Calculated properties

CrFeRhGe (F-43m) by PBEsol+DMFT -> largest long-lived d-shell local moment in the paramagnetic state 2.928 Bohr magnetons, largest instantaneous d-shell moment m_inst 3.276 Bohr magnetons
PbZn3SeTe3 (Amm2) by PET-OMat-S (machine-learned potential) -> atomic volume 31.6 Å³/atom